{"formula": "diamond cubic Si", "case": "sulfur on a lattice site paired with sulfur on a lattice site, charge +1, spin 1/2, about D3d symmetry, nucleus: Si with 1 S at 2.30 Å and 3 Si at 2.33 to 2.36 Å, with the most spin, mean of 6 alike", "xc": "r²SCAN on HSE06 geometries", "remark": "probably depends on the cell's size; sensitive to the k-mesh; the isotropic part lacks core polarization", "isotropic ²⁹Si hyperfine coupling a [MHz]": -19.6, "axial ²⁹Si hyperfine coupling b (A∥ = a + 2b) [MHz]": -5.09}
{"formula": "4H-SiC", "sg": "P63mc", "case": "carbon-on-silicon antisite defect paired with a vanadium-on-silicon substitution, 4H polytype, charge 0, spin 1/2, on the quasi-cubic site of Si and the quasi-cubic site of Si, about C1 symmetry, nucleus: Si with 4 C at 1.86 to 1.89 Å, 3.13 Å from the atom with the most spin", "xc": "r²SCAN on HSE06 geometries", "remark": "rough, as it's sensitive to the k-mesh; the isotropic part lacks core polarization", "isotropic ²⁹Si hyperfine coupling a [MHz]": -26.7, "axial ²⁹Si hyperfine coupling b (A∥ = a + 2b) [MHz]": -1.16}